gaseous Ta(CH2SiMe3)Cl4⁺ (doublet, cation of: tetrachloro(trimethylsilylmethyl)tantalum) was studied in ωB97X-D3(BJ) (remark: the ion is at best metastable), where its Hirshfeld charge on the Ta atom equals 0.68 e, its Hirshfeld charge on the trimethylsilylmethyl ligand equals 0.30 e, its Hirshfeld charge on each Cl atom equals 0.01 e, its Hirshfeld spin population on the Ta atom equals 0.12, its Hirshfeld spin population on the trimethylsilylmethyl ligand equals 0.76 and its lowest Hirshfeld spin population on one Cl atom equals 0.01.